Computed values

| Formula | Space group | Case | Theory | Density [g/cm³] | Mean distance to the nearest neighbour [Å] | Lattice constant a [Å] | Lattice constant c [Å] |
|---|---|---|---|---|---|---|---|
| Al7P4As3 | No. 160 | R3m configuration, 14% heteroatomic pairs | DFT (PBE) | 2.902 | 2.410 | 3.961 | 67.93 |